Simulation summary

Formula & Space group & Method & Calculated E_g [eV] \\
\hline
C₁₂H₁₄Br₂CuN₂ & P2₁/c, monoclinic & HSE06 & 2.89 \\
Na3Au2Sn4 & C2/m & r2SCAN & 0.00 \\
Ba₂SeICl & P3m1, trigonal & HSE06 & 3.94 \\
BaAlBi₂ & P4/nmm, tetragonal & r²SCAN+rVV10 & 0.00 \\
TaOAt₂ & C2/m, monoclinic & HSE06 & 1.38 \\
FrPtAtO₆ & P312, trigonal & HSE06 & 2.06 \\
Ca₃Cu₃(AsO₄)₄ & P2₁/c, monoclinic & r²SCAN+U & 2.37 \\
Zr₆C₃O₂N & C2/m, monoclinic & r2SCAN & 0.00 \\